Simulation summary

[r²SCAN] BaGaTeO6 [P-31c]: B0 = 90 GPa